α-cristobalite SiO2(101) with 4.9 single silanols per nm², band of the O-H stretch of weakly hydrogen-bonded OH bonded to Si (2 modes per cell) at the reacting site after the step O-H* + Si(nPr)Cl3 → O-SiCl3* + C3H8, 1.6 nm² cell / DFT-PBEsol (remark: not checked against measurements; the product may have lower forms) / infrared band strength per cell for out-of-plane polarisation: 150 km/mol
otherwise hydrogen-terminated Si(110) surface, band of the bend of SiH bonded to three Si (mixed with the twist of SiH2 bonded to C and Si; 5 modes per cell) at the reacting site before the step SiH2CH3* → SiH* + CH4(g) (at two bonded surface atoms (Si-SiH2CH3 and Si-H)), cell covering 1.3 square nanometres / DFT-PBEsol (remark: not checked against measurements; rough, from few k-points) / in-plane infrared intensity I_x + I_y per cell: 1000 km/mol